First-principles data

Calculations on the (0 1 0) face of fergusonite yttrium niobate (t_film = 16.4 Å) with MACE-MPA-0 (machine-learned potential) yield a surface energy of 0.99 J/m².
With MACE-MPA-0 (machine-learned potential), we obtain for the (0 1 0) face of GeSiO4 [#9] (t_film = 13.3 Å) a surface energy of 1.47 J/m².
With LDA, we obtain for the (10-10) face of ScInN2 [#166] (t_film = 5.6 Å) (remark: doubtful: it includes the strain energy of another functional's geometry) a surface energy of 2.83 J/m².
With PBE, we obtain for the (11-20) face of MgZnO2 [#166] (t_film = 4.6 Å) a surface energy of 1.87 J/m².